Calculated properties

| formula | space group | system | observed | method | result |
|---|---|---|---|---|---|
| InAlP2 | No. 160 | +2% (11-20) biaxial strain | Al0.5In0.5P (alloy, F-43m): smallest direct gap = 2.61 eV (film, 6e+17 carriers per cm³, p-type cladding layer in laser structure, photoreflectance) | M11 | calculated Eg (direct) 6.644 eV |
| Lu2N | No. 164 | in the unit cell of Y2N | - | DFT-PBEsol | electronic DOS in a window of about ±0.2 eV centered on the Fermi energy 0.952 states/eV per atom; mean magnitude of the group velocity on the Fermi surface 2.940 10⁵ m/s; directionally averaged bare plasma frequency 3.507 eV; Drude ħω_p (ab-plane component) 3.761 eV; unscreened plasma frequency along c 2.934 eV; directionally averaged resistivity–mean free path product 13.87 10⁻¹⁶ Ω m² |
| NaSe | Cmce | - | NaSe (Li2O2 type, P63/mmc): density = 3.35 g/cm³ | DFT-PBEsol | mass per unit volume 3.630 g/cc; average nearest-neighbor distance ⟨dNN⟩ 2.728 Å; unit-cell parameter a 8.161 Å; lattice parameter b 8.607 Å; c-axis lattice parameter 5.312 Å; first-shell ⟨d⟩ at the Se site 2.496 Å |
| Co4Pt | No. 87 | - | - | DFT-PBEsol | magnetic moment per atom 1.39 Bohr magnetons per atom |